Calculated properties

Compound  Space group  System  Functional  Result
intermetallic MnAl₁₂  Im-3, #204  substitutional Cd impurity at the Al site, substituted fraction x = 1/24  DFT (PBEsol)  average DOS within approximately ±0.4 eV of the Fermi level 0.325 states/eV per atom
intermetallic Co₈Al(110) slab  I4/mmm, #139  thickness t = 10.5 Å  BLYP  average DOS within approximately ±0.2 eV of the Fermi level 1.279 states/eV per atom; near-EF spin polarization -70.16 %; maximum spin magnetic moment on a single atom 1.698 Bohr magnetons
ordered In₀.₅GaAl₀.₅O₃(001) slab  C2/c, #15  thickness t = 5.2 Å  HISS  electron affinity χ 4.41 eV
ordered AlP₀.₄As₀.₄Sb₀.₂(010) slab  Cm, #8  thickness t = 8.0 Å  WC  electron affinity χ 4.16 eV
K4Ta3BiO12  Im-3m  -  MACE-MPA-0 (machine-learned potential)  GH 98.73 GPa; VRH Young's modulus 242.7 GPa; second-order elastic constant C11 330.5 GPa; second-order elastic constant C12 58.94 GPa; second-order elastic constant C44 79.59 GPa; νH 0.229
ordered Ba₀.₅Sr₀.₂₅Ca₀.₂₅Se₀.₂₅S₀.₇₅  Pm, #6  -  r2SCAN meta-GGA  atomic volume 29.9 Å³/atom
Sn₂Ge₃C  P3m1, #156  substitutional B impurity at the C site, substituted fraction x = 1/4  LAK  average DOS within approximately ±0.4 eV of the Fermi level 0.107 states/eV per atom
NbWAlC (niobium tungsten aluminum carbide)  P-3m1, #164  substitutional Hg impurity at the Al site, substituted fraction x = 1/8  HSE06 hybrid DFT  substitution energy E_sub 1.18 eV